When Hf on Si's site next to interstitial H in alpha-quartz SiO2 [P3221] (charge 0, spin 1/2, about C1 symmetry, nucleus: O with 2 Si at 1.61 to 1.62 Å, 2.33 Å from the atom with the most spin, mean of 2 alike) is calculated with r²SCAN on HSE06 geometries (remark: this charge is never the stable one), the oxygen-17 quadrupole coupling constant (QCC) is -5.09 MHz and the net spin within the atom's Voronoi cell is 0.028 electrons.
When Al_Hf in baddeleyite-type hafnium oxide (charge 0, spin 1/2, about C1 symmetry, nucleus: O with 1 Al at 2.10 Å and 2 Hf at 2.29 Å, with the most spin) is calculated with r²SCAN on HSE06 geometries (remark: a lower, rearranged state exists), the oxygen-17 quadrupole coupling constant (QCC) is -12.6 MHz and the net spin within the atom's Voronoi cell is 0.781 electrons.